AsFe2Pt2Sb3Zr4 (C2)
functional: MS0
remark: doubtful: it includes the strain energy of another functional's geometry
mixing enthalpy with respect to I-42d Zr2FePtSb2 and I-42d Zr2FePtAs2: 15.11 meV per atom